| Compound | Method | Remark | VBO (film relative to the substrate) [eV] | CBO (film relative to the substrate) [eV] |
|---|---|---|---|---|
| film of rhombohedral CdCl2(0001) on monoclinic AlGa3N4(010) [wurtzite (11-20)] | r2SCAN+rVV10 with HSE06 band edges | - | -2.32 | -1.19 |
| Fm-3m BaO(100) on Fm-3m CaF2(110), fit 2 | r2SCAN+rVV10 with HSE06 band edges | - | 4.28 | -1.99 |
| film of cubic ZnSe2(100) on tetragonal BaTiO3(100) | r2SCAN+rVV10 with HSE06 band edges | - | 1.87 | 0.239 |
| P4/nmm PrOBr(001) on Fd-3m ZnGa2O4(100) | r2SCAN+rVV10 with HSE06 band edges | 4f levels left out | 1.21 | 2.17 |
| film of rhombohedral CdCl2(0001) on cubic CaO(100) | r2SCAN+rVV10 with HSE06 band edges | - | -3.56 | -4.01 |
| film of tetragonal GeO2(100) on orthorhombic As2SO6(001) | r2SCAN+rVV10 with HSE06 band edges | - | -1.43 | -3.40 |
| R-3c AlF3(01-12) on R-3m BaTiF6(01-12), fit 2 | r2SCAN+rVV10 with HSE06 band edges | - | -1.06 | 3.05 |
| film of tetragonal AlInP2(112) [zincblende (110)] on tetragonal Si3Ge(112) [diamond structure (110)] | r2SCAN+rVV10 with HSE06 band edges | - | -0.790 | 0.572 |
| film of tetragonal SnO(001) on tetragonal Ba3SiO5(110) | r2SCAN+rVV10 with HSE06 band edges | - | 2.03 | -2.67 |
| R-3m MgB9N(0001) on P63/mmc WS2(0001) | r2SCAN+rVV10 with HSE06 band edges | - | 0.0368 | 0.886 |
| P41212 SiO2(101) on P63/mmc BN(0001) | r2SCAN+rVV10 with HSE06 band edges | - | -2.64 | -0.606 |
| film of cubic ZnS(110) on cubic SrTiO3(110) | r2SCAN+rVV10 with HSE06 band edges | - | 1.97 | 2.04 |